DFT results

When an O atom (neighbours Ga at 1.82 Å (which has 3 O), Zn at 2.05 Å (4 O), Zn at 2.15 Å (4 O), In at 2.53 Å (5 O); 2.06 Å from the defect) at an O vacancy (charge +1; the missing O was bonded to 2 Ga and 1 Zn; nearest metals Ga at 1.6 Å, Ga at 1.8 Å, Zn at 2.0 Å, Zn at 3.1 Å and Ga at 3.7 Å) in amorphous InGaZnO4 of low density (5.24 g/cm³) is calculated with LAK on r2SCAN geometries (remark: a learned potential made the glass; this form is never the stable one in HSE06), the net s spin on the atom (in its PAW sphere) is 0.005 electrons and the net p spin on the atom (in its PAW sphere) is 0.083 electrons.